Computed values

We ran HSE06-D3(BJ)//r2SCAN+rVV10 on the reaction Ru(chd)(CO)3 → Ru(chd)(CO)2* + CO (Ru(chd)(CO)3 = tricarbonyl(1,3-cyclohexadiene)ruthenium) at a full inhibitor layer of butanal (bound by butanal → C4H8O*; 0.9 per nm²) on amorphous Si3N4 surface with 4.3 NH2 nm⁻² and 4.3 NH nm⁻² (1.16 nm² cell) (remark: not checked against measurements; an unconfirmed saddle; its edge-sharing tetrahedra may be unusually reactive; one patch of a glass that a learned potential made; the slab has a lower form) and found that its ETS relative to the separated reactants is 0.81 eV, its transition-state energy relative to the adsorbed state is 1.71 eV and its transition-state energy difference between the inhibited and uninhibited surfaces (inhibited − uninhibited, each at its best site) is 0.01 eV.

When the reaction [C6H4N3]* + Ru(EtCp)2 → EtCp* + [C6H4N3]Ru(EtCp) (Ru(EtCp)2 = bis(ethylcyclopentadienyl)ruthenium) at a full inhibitor layer of benzotriazole (bound by benzotriazole + OH* → C6H4N3* + H2O; 2.1 per nm²) on amorphous SiO2 with 4.1 OH per 100 Å² of surface (1.45 nm² cell) is calculated with ωB97M-V//r2SCAN+rVV10 (remark: not checked against measurements; a higher saddle may lie on the way; from a constrained structure, not a true saddle; one patch of a glass that a learned potential made; the slab has a lower form), the ETS relative to the separated reactants is 3.46 eV and the transition-state energy relative to the adsorbed state is 4.66 eV.

We ran r2SCAN+rVV10 on the reaction SiH2(NEt2)2 → SiH(NEt2)2* + H* (SiH2(NEt2)2 = bis(diethylamino)silane) at a full inhibitor layer of (dimethylamino)trimethylsilane (bound by SiMe3(NMe2) → SiC5H14N* + ½ H2; 1.9 per nm²) on clean (0001) facet of Ru (1.57 nm² cell) (remark: not checked against measurements; the inhibitors move aside, over an unknown barrier; the top may be a constrained point on the way into the layer) and found that its ETS relative to the separated reactants is 0.07 eV.